Calculated properties

DFT-r2SCAN predicts that low-density a-InGaZnO<sub>4</sub> containing one V_O, ρ = 5.24 g cm⁻³ (168-atom supercell, sample 2) (remark: a learned potential made the glass; not checked against measurements; the RPA puts such levels lower in energy) has a thermodynamic (+2/0) level measured downwards from the conduction band minimum, with the site optimized separately for each charge state of -0.18 eV.
HISS gives Cl on O's site in amorphous In-Ga-Zn oxide (In:Ga:Zn = 3:1:1) (at an O site originally bonded to Ga at 1.83 Å, In at 2.07 Å, In at 2.20 Å) (remark: a learned potential made the glass; not checked against measurements; one site in one model; one of its charges may have a lower form; includes a lasting rearrangement of the glass) a transition level (−1/+1) below E<sub>c</sub> of -1.21 eV.